formula, method, remark, result
BaTe(100) (Fm-3m) on a Zr3GeO8(001) (I-42m) substrate, r²SCAN+rVV10, -, W_sep 0.756 J/m2; minimum distance across the interface d_min 2.81 angstrom; interfacial dipole -0.800 eV
P4/mbm V3B2(100) on I-42d CuBSe2(110), r²SCAN+rVV10, this method failed a lab check: work of separation, W_sep 3.48 J/m2